DFT results

compound & symmetry & case & functional & remark & result \\
\hline
CsAgZrF6 & P312 & neutral F vacancy, 54-atom cell & r²SCAN & - & net spin magnetisation per cell 1 μ_B; maximum spin magnetic moment on a single atom 0.134 μ_B \\
RuPtAl$_{2}$ & P4/mmm & Au$_\text{Pt}$, 1 in 8 & GGA-PBEsol & - & substitution energy 1.60 eV \\
MoPt$_{2}$ & Immm & (100)-oriented surface, 6.9 Å film & r²SCAN & - & WF 4.91 eV \\
CaIrGa$_{3}$ & I4mm & (100)-oriented surface, 8.4 Å film & r2SCAN-L & - & WF 3.52 eV \\
ErPt & Pnma & - & TASK & - & net magnetic moment μ 1.42 μB/atom \\
NiN2S2 & C2/m & P substituting for S, 12.5% P & r2SCAN+D3(BJ) & - & unit-cell parameter a 5.790 Å; b 3.337 Å; average distance from the dopant site to its 3 nearest neighbors 2.220 Å \\
Rb$_{2}$N$_{3}$I & P4/mbm & Te$_\text{I}$, 1 in 8 & DFT-LDA & doubtful: differences from other cells or methods may come from unequal k-meshes, smearings or other settings & maximum spin magnetic moment on a single atom 0.378 μ_B \\
CoPd$_{3}$Ni$_{4}$ & I4/mmm & (100)-oriented surface, 5.5 Å film & EAM (force field) & - & γ$_{surf}$ 1.69 J/m^2 \\